Calculated properties

an O dangling bond (backed by three Hf) with F in place of the O near the interface of amorphous HfO2 on monolayer MoS2, 1.5 Å into the amorphous HfO2 from interface 2
functional: HSE06+D3(BJ)
remark: one site in one model; not checked against measurements
passivation reaction energy (negative if exothermic) exchanging atoms with F2 molecules and O2 molecules (Fermi level at mid-gap of monolayer MoS2): -2.90 eV